Computed values

substrate-free Hf₀.₅Zr₀.₅O₂ film 6 cation layers thick, cut parallel to the (100) plane of the monoclinic P21/c crystal, layered Hf/Zr ordering, 2 adsorbed NH₃ per face, 27 Å² surface cell / one-shot HSE06 on r2SCAN+rVV10 orbitals and geometries (remark: this method missed its lab check; sensitive to the arrangement of H; the k-mesh can miss a band edge) / ionisation energy (from the bulk band edge, mean of both faces): 5.19 eV
anatase TiO₂ (101) (bulk I41/amd, free-standing slab, 4 cation layers), in-plane lattice constants optimized, areas taken before relaxation, unpassivated / HSE06 on r2SCAN+rVV10 geometries (remark: not checked against measurements; the k-mesh can miss a band edge) / ionisation energy (mean of both faces): 8.47 eV / electron affinity (mean of both faces): 4.53 eV / calculated band gap (counting any surface states): 3.94 eV
substrate-free HfO₂ film 6 cation layers thick, cut parallel to the (001) plane of the monoclinic P21/c crystal, adsorbate density 2 HF/26 Å² on each face / one-shot HSE06 on r2SCAN+rVV10 orbitals and geometries (remark: not checked against measurements; sensitive to the arrangement of H; the k-mesh can miss a band edge) / ionisation energy (face with the higher vacuum level): 8.74 eV / ionisation energy (face with the lower vacuum level): 8.17 eV / electron affinity (face with the higher vacuum level): 2.87 eV / electron affinity (face with the lower vacuum level): 2.29 eV / calculated band gap (counting any surface states): 5.87 eV
isolated slab of 5 cation layers cleaved from bulk rutile SnO₂ (P42/mnm) along the (001) plane, uncovered surfaces / HSE06 on r2SCAN+rVV10 geometries (remark: this method missed its lab check; the k-mesh can miss a band edge) / ionisation energy (from the bulk band edge, mean of both faces): 7.52 eV
free-standing (100) slab of cubic (Fm-3m) ZrO₂ with 5 cation layers, clean surface, symmetry-constrained / HSE06 on r2SCAN+rVV10 geometries (remark: not checked against measurements; keeps its phase only while its symmetry is held; the k-mesh can miss a band edge) / ionisation energy (mean of both faces): 8.21 eV / electron affinity (mean of both faces): 3.58 eV / calculated band gap (counting any surface states): 4.62 eV
T-phase (P42/nmc) HfO₂ (101) film with 6 layers of metal ions and vacuum on both sides, indexed on a 3.6 × 3.6 × 5.2 Å cell, bare, doped with 1 La for Hf and 1 interstitial H per 45 Å² cell, dopants in the outermost cation layer / one-shot HSE06 on r2SCAN+rVV10 orbitals and geometries (remark: not checked against measurements; the doped film is only metastable; the k-mesh can miss a band edge) / ionisation energy (face near the dopants): 6.61 eV / ionisation energy (far face): 7.91 eV / electron affinity (face near the dopants): 0.85 eV / electron affinity (far face): 2.14 eV / calculated band gap (counting any surface states): 5.77 eV
isolated slab of 7 cation layers cleaved from bulk rutile GeO₂ (P42/mnm) along the (001) plane, uncovered surfaces / one-shot HSE06 on r2SCAN+rVV10 orbitals and geometries (remark: this method missed its lab check; the k-mesh can miss a band edge) / ionisation energy (from the bulk band edge, mean of both faces): 8.14 eV
(100)-cut slab of θ-Al₂O₃ (C2/m) with 6 cationic layers and vacuum on both sides, indexed on a 11.8 × 2.9 × 5.6 Å cell, 2×1 cell, with 1 × (O replaced by 2 F) on each face per 33 Å² cell / r2SCAN+rVV10 (remark: the same calculation in HSE06 missed its lab check; the k-mesh can miss a band edge) / ionisation energy (from the bulk band edge, mean of both faces): 9.41 eV
C2/m β-Ga₂O₃ as a free-standing (001) film of 6 cation layers, indexing cell 12.2 × 3.0 × 5.8 Å, surface cell 2×1, H₂O coverage per face: 4 per 37 Å² / r2SCAN+rVV10 (remark: not checked against measurements; some molecules are loosely bound and turn easily; sensitive to the arrangement of H; the k-mesh can miss a band edge) / ionisation energy (mean of both faces): 7.31 eV / electron affinity (mean of both faces): 4.09 eV / calculated band gap (counting any surface states): 3.21 eV
free-standing (100) film of 3 cation layers cut from body-centred tetragonal (P42/mnm) AlN, Miller indices referred to a 5.3 × 5.3 × 3.1 Å cell, clean surface / HSE06 on r2SCAN+rVV10 geometries (remark: not checked against measurements; the k-mesh can miss a band edge) / ionisation energy (mean of both faces): 6.24 eV / electron affinity (mean of both faces): 1.92 eV / calculated band gap (counting any surface states): 4.32 eV
isolated MgO(110) slab of 10 cation planes built from the B1 (Fm-3m) phase, 2×2 slab model with a 50 Å² cross section, 1 H₂O added to each of its two faces / r2SCAN+rVV10 (remark: not checked against measurements; sensitive to the arrangement of H; the k-mesh can miss a band edge) / ionisation energy (mean of both faces): 4.90 eV / electron affinity (mean of both faces): 1.81 eV / calculated band gap (counting any surface states): 3.10 eV
T-phase (P42/nmc) ZrO₂ (101) film with 6 layers of metal ions and vacuum on both sides, indexed on a 3.6 × 3.6 × 5.2 Å cell, 1×2 cell, bare, doped with 2 Y for Zr and 1 O vacancy per 91 Å² cell, dopants in the outermost cation layer / one-shot HSE06 on r2SCAN+rVV10 orbitals and geometries (remark: not checked against measurements; the k-mesh can miss a band edge) / ionisation energy (face near the dopants): 7.66 eV / ionisation energy (far face): 8.05 eV / electron affinity (face near the dopants): 1.96 eV / electron affinity (far face): 2.36 eV / calculated band gap (counting any surface states): 5.70 eV